r²SCAN predicts that WFe2Ir (space group I-4m2) has a site moments (W) of -0.47 μB and a site moments (Ir) of 0.06 μB.
r²SCAN gives tricopper arsenide (Cu3As) (space group Pmmn) an electrons per atom (filled shells, Cu 3d) of 9.7, a band centre from the Fermi level (filled shells, Cu 3d) of -3.40 eV, an electrons per atom (filled shells, As 4s) of 1.8, a band centre from the Fermi level (filled shells, As 4s) of -11.78 eV, an electrons per atom (filled shells, As 4p) of 4.1 and a band centre from the Fermi level (filled shells, As 4p) of -4.75 eV.
r²SCAN gives URuSn (space group P-62m) a volume of 20.9 Å³/atom.
r²SCAN predicts that ScGaAl (space group Pnma) has an electrons per atom (filled shells, Al 3p) of 2.2 and a band centre from the Fermi level (filled shells, Al 3p) of -3.72 eV.
r2SCAN+rVV10 shifted to the HSE06 gap predicts that K2LaPmTe4 (space group P2/m) (remark: 4f levels left out) has a calculated onset above band gap of 0.62 eV, an onset of direct absorption at 10 per μm of 2.79 eV, a direct absorption at 589 nm of 0.025 per μm and an efficiency of an ideal solar cell 0.5 μm thick by direct absorption of 8.4 %.
r²SCAN gives copper(I) hexafluoroarsenate (CuAsF6) (space group P-31c) an elastic constant (C11) of 35.9 GPa, an elastic constant (C12) of 11.1 GPa, an elastic constant (C13) of 16.2 GPa, an elastic constant (C33) of 61.2 GPa, an elastic constant (C44) of 10.2 GPa and an elastic constant (C15) of -3.6 GPa.
r²SCAN predicts that K2Cu(SeO4)2 (space group P-1) has an electron mass (along a) of 4.0 m_e.
HSE gives Sr2ThHfP4 (space group P2/m) a calculated least direct gap of 0.23 eV, a calculated band gap with spin-orbit coupling of 0.18 eV and a calculated least direct gap with spin-orbit coupling of 0.18 eV.